Computed values

formula  system  method  remark  initial-state Ga 1s binding-energy shift (relative to its element's mean in the defect-free film) [eV]  initial-state Ga 1s binding-energy shift (relative to the same atom without the defect) [eV]
amorphous InGaZnO4  Ga atom (with a share of the trapped electrons; neighbours O at 1.89, 1.93 and 1.93 Å; nearest metal In at 2.64 Å; 3.13 Å from the defect) at interstitial H (charge -1; as a hydroxyl; nearest metals Ga at 2.4 Å, Zn at 2.6 Å, In at 2.8 Å, Ga at 3.1 Å and Zn at 3.3 Å)  r²SCAN  not checked against measurements; a learned potential made the glass; metals trap two of the electrons, and in HSE06 such forms are almost never as stable as charge +1; includes a lasting rearrangement of the glass; without the cell's charged background, about 0.2 eV higher per unit of positive charge; with the core hole its sign may differ  0.28  0.31